KVO3·H2O (space group P2_12_12_1, #19); r2SCAN; magnetic moment per atom: 0.00 μB per atom